First-principles data

Compound & Space group & Theory & Remark & Formation enthalpy [eV atom⁻¹] \\
\hline
Cs$_4$CuAg$_3$O$_4$ & Fmm2 & HSE & - & -0.80 \\
BaLaNiO4 & Cmcm & GGA-PBEsol & - & -2.37 \\
AlGeTe$_3$ & Cmc2$_1$ & rev-vdW-DF2 & - & -0.19 \\
NbW$_3$C$_4$ & Fmm2 & BEEF-vdW & doubtful: it includes the strain energy of another functional's geometry & -0.17 \\
Li$_6$NCl$_3$ & P-3m1 & GGA-PBEsol & - & -1.31 \\
AgSn$_2$Bi & Cmcm & r²SCAN & - & 0.16 \\
Sr6PtBi2 & P-62m & r2SCAN+SOC & doubtful: it includes the strain energy of another functional's geometry & -0.79 \\
Cu$_5$P$_2$ & Ibam & r2SCAN+D3(BJ)-ATM & - & -0.05 \\
WCoNi$_2$Si$_5$ & P3m1 & GGA-PBEsol & - & -0.35 \\
Au2HgSiSTeSe2 & Cm & optPBE-vdW & doubtful: it relaxed to a cell whose proportions differ from the given one's by over 8% & -0.13 \\
Zn$_2$CdS$_2$Se & Cmc2$_1$ & PET-MAD-S 1.6 (machine-learned potential) & - & -0.91 \\
MgSc$_5$Ni$_6$ & Immm & optPBE-vdW & doubtful: it includes the strain energy of another functional's geometry & -0.50 \\
CaRh$_2$GaSi & I4mm & HSE & doubtful: it includes the strain energy of another functional's geometry & -1.01 \\
TaCoNiAl & F-43m & r²SCAN & - & -0.39 \\
GaAl$_7$P$_7$As & Cm & r²SCAN & - & -0.70 \\
Ca$_2$ZnCdAsP & Pm & PBEsol+D3 & doubtful: it includes the strain energy of another functional's geometry & -0.74 \\
CsCuF3 & I4/mcm & PET-MAD-S 1.6 (machine-learned potential) & - & -2.31 \\
Mg$_4$Rh$_5$Ge & P4/mmm & PET-OMAD-S (machine-learned potential) & - & -0.48 \\
ordered Si$_{0.5}$Ge$_{0.5}$O$_2$ & C2 & MACE-MPA-0 (machine-learned potential) & - & -2.36 \\
ZnTa$_2$N$_4$ & Fd-3m & WC & - & -0.90 \\
Mg2GeO4 & Fddd & rev-vdW-DF2 & doubtful: it includes the strain energy of another functional's geometry & -2.39 \\
OsRuFe2P4 & Pm & SevenNet-0 (machine-learned potential) & doubtful: it relaxed to a cell whose proportions differ from the given one's by over 8% & -0.55 \\
CsMnBiCl$_6$ & P312 & GGA-PBEsol & - & -1.32 \\
Ir$_3$Sn$_4$ & R-3m & r²SCAN & - & -0.24 \\
Hf$_2$Nb$_2$Zn & I4/mmm & vdW-DF-C09 & doubtful: it includes the strain energy of another functional's geometry & -0.10 \\
AuSnBi$_2$ & Pmmn & PET-OMat-S (machine-learned potential) & - & 0.00 \\
Zr$_2$Nb$_2$CN$_3$ & R3m & TM & doubtful: it includes the strain energy of another functional's geometry & -1.36 \\
PdPt3In4 & Im-3m & SevenNet-l3i5 (machine-learned potential) & - & -0.44 \\
HfZr$_4$PtS$_{12}$ & C2/m & r2SCAN+D3(BJ) & - & -1.59 \\
Mg$_2$Au$_2$Ag & P4/mbm & SevenNet-0 (machine-learned potential) & - & -0.46 \\
Hf$_3$Ta$_4$C$_7$ & R-3m & r2SCAN+SOC & doubtful: it includes the strain energy of another functional's geometry & -0.92 \\
Ag$_3$Al & C2/m & PBEsol+D3(BJ) & doubtful: it includes the strain energy of another functional's geometry & -0.07 \\